Simulation summary

TiN (100), bare, (2,4-dimethylpentadienyl)(ethylcyclopentadienyl)ruthenium adsorbed on a full inhibitor layer of pyridine (bound by pyridine → C5H4N* + ½ H2; 4.5 per nm²), less one molecule per cell,, 1.78 nm² surface unit cell by r2SCAN+rVV10 (remark: its electronic state is in doubt) -> smallest separation between an Ru atom of the molecule and an H atom of an inhibitor 3.00 Å, Ru height of the precursor above the pristine layer's top heavy atom 3.2 Å, q_Bader of the adsorbed molecule 0.01 e
amorphous Si3N4 with 4.3×10¹⁴ cm⁻² NH2 and 4.3×10¹⁴ cm⁻² NH, RuO4 adsorbed on a full inhibitor layer of octylphosphonic acid (bound by OctPO3H2 + NH2* → PC8H18O3* + NH3; 4.3 per nm²), less one molecule per cell,, 1.16 nm² surface unit cell by r2SCAN+rVV10 (remark: one patch of a glass that a learned potential made; the reference layer relaxed to a lower form; the slab has a lower form) -> smallest separation between an Ru atom of the molecule and an H atom of an inhibitor 3.12 Å, Ru height of the precursor above the pristine layer's top heavy atom -0.8 Å, q_Bader of the adsorbed molecule -0.06 e
bare (0001) face of ruthenium, bis(ethylcyclopentadienyl)ruthenium adsorbed on a full inhibitor layer of isopropanol (bound by iPrOH → C3H7O* + ½ H2; 3.8 per nm²), 1.57 nm² surface unit cell by r2SCAN+rVV10 -> smallest separation between an Ru atom of the molecule and an H atom of an inhibitor 3.10 Å, Ru height of the precursor above the pristine layer's top heavy atom 3.5 Å, q_Bader of the adsorbed molecule 0.01 e